Crystal	Space group	Case	Theory	Remark	Result
amorphous In-Zn-O with In:Zn = 1:2	-	O atom (neighbours Zn at 1.99 Å (which has 5 O), Zn at 2.00 Å (4 O), Zn at 2.01 Å (4 O), In at 2.15 Å (5 O); 2.54 Å from the defect) at interstitial H (charge -1; as H on metal; nearest metals Zn at 1.6 Å, Zn at 1.8 Å, Zn at 2.3 Å, Zn at 3.1 Å and In at 3.3 Å)	HSE06 ΔSCF on r²SCAN geometries	not checked against measurements; a learned potential made the glass; usually not the lowest form at this charge; includes a lasting rearrangement of the glass; without the cell's charged background, about 0.2 eV higher per unit of positive charge	core-level O 1s binding-energy shift (relative to its element's mean in the defect-free film) -0.47 eV
h-BN	No. 194	C atom occupying a N lattice site	DD-RSH-CAM	this method missed its lab check	transition level above valence band (+1/0) 0.62 eV; transition level below conduction band (+1/0) 6.11 eV; transition level above valence band (0/-1) 3.24 eV; transition level below conduction band (0/-1) 3.49 eV
reaction star-C4* → CCC* + C* on Si-terminated tetragonal MoSi2(112)	-	star-C4: three bare carbon atoms around a fourth	harmonic transition-state theory on rev-vdW-DF2	this method missed its lab check on barriers; the surface itself rearranges	log10 of the forward rate constant in s⁻¹ (200 °C) 3.8; log10 of the forward rate constant in s⁻¹ (300 °C) 5.6; log10 of the forward rate constant in s⁻¹ (400 °C) 6.8; log10 of the backward rate constant in s⁻¹ (300 °C, per site at unit coverages) 2.7
bare RuAl(110)	-	surface Ru atom (bonded to 6 Al and 4 Ru, and to O of the adsorbate; 0.1 Å above the adsorbate-free surface's top heavy atom) beside intact adsorbed SOCl2, coverage 1.00 per nm²	PBEsol ΔSCF on r²SCAN+rVV10 geometries	its lab check passed, but had no case like this; partly dissociated, with a bond stretched by over 18%; at best metastable, as a reacted form is lower	core-level Ru 3d5/2 binding-energy shift (relative to the substrate's own line) 0.21 eV
bare Ru(0001)	-	reaction Ru(EtCp)2 → C14H17Ru* + H* (by C-H scission; Ru(EtCp)2 = bis(ethylcyclopentadienyl)ruthenium) at a full inhibitor layer of trimethoxy(propyl)silane (bound by Si(nPr)(OMe)3 → SiC6H15O3* + ½ H2; 1.9 per nm²), 1.57 nm² cell, gas at 10 Pa	transition-state theory on r²SCAN+rVV10	not checked against measurements; an unconfirmed saddle; with estimated vibrations	Arrhenius activation energy of the reaction from the adsorbed state (250 °C) 1.53 eV; log10 of the prefactor of the reaction from the adsorbed state in s⁻¹ (250 °C) 12.8; log10 of the rate constant of the reaction from the adsorbed state in s⁻¹ (250 °C) -1.9; log10 of the reverse rate constant in s⁻¹ (250 °C) 2.0; log10 of the reaction probability per collision (250 °C) -12.9
Sn-doped β-Ga2O3 (C2/m, 2.5% of Ga sites substituted, 9.5×10²⁰ cm⁻³)	-	dopants: neutral and periodic, site neighbors: 6 O, lattice: undoped r2SCAN, SOC: off	TASK on r²SCAN geometries	not checked against measurements	Fermi level above the conduction band edge (undoped host with as many electrons in rigid bands) 0.971 eV; density of states at the Fermi level (undoped host with as many electrons in rigid bands) 1.8e+21 per eV per cm³
AlN in the flat-layer P6_3/mmc-type hexagonal structure (planarity imposed), with Li on 16.7% and V on 16.7% of cation sites	-	stress-free, Al32Li8V8N48 SQS supercell, one configuration	PBEsol	not checked against measurements; an electronic state is unsure	lattice constant a 3.322 Å; lattice constant c 4.135 Å
reaction TaCp(CO)4(g) + 3/2 [AlCl3]2(g) + 5 H2(g) → Al3Ta(s) + CpH(g) + 4 CO(g) + 9 HCl(g)	-	-	RPBE//rev-vdW-DF2	this method missed its lab check, putting depositions too far uphill	electronic reaction energy 12.17 eV; reaction free energy with each gas at 1 bar (200 °C) 7.38 eV; reaction free energy with each gas at 1 bar (300 °C) 6.43 eV; reaction free energy with each gas at 1 bar (400 °C) 5.49 eV
AlFI* → AlI* + F* on Al/Ni-terminated NiAl(110)	-	-	harmonic transition-state theory on r²SCAN+rVV10//rev-vdW-DF2	the same calculation in rev-vdW-DF2 missed its lab check on barriers	log10 of the forward rate constant in s⁻¹ (200 °C) 3.7; log10 of the forward rate constant in s⁻¹ (300 °C) 5.3; log10 of the forward rate constant in s⁻¹ (400 °C) 6.5; log10 of the backward rate constant in s⁻¹ (300 °C, per site at unit coverages) 12.0
zinc blende AlN with La on 4.17% of the cation sites	-	stress-free, one quasi-random Al46La2N48 cell	HSE06 on r²SCAN+rVV10 geometries	this method missed its lab check	computed band gap (counting any defect levels) 4.06 eV
GaMe3 adsorbed on amorphous Al2O3 with 7.2 F per nm²	-	undissociated, 0.90 molecules/nm²	r²SCAN+rVV10	one small patch, and a learned potential made the glass; the surface is metastable, as it has a lower form; at best metastable, as a reacted form is lower in r2SCAN+rVV10; a bond of the surface opens	shortest bond from adsorbate Ga to surface O 2.16 Å; shortest bond from adsorbate C to surface Al 2.09 Å; largest change in Ga-C bond length on adsorption 0.237 Å
initially bare Cu(111), after adsorbing 13.7 F per nm²	-	0.66 nm² cell	r²SCAN+rVV10	a rebuilt layer, which a real surface needn't reach	mean Bader charge (added F bonded to 3 Cu) -0.70 e; mean F-Cu bond length (added F bonded to 3 Cu) 2.043 Å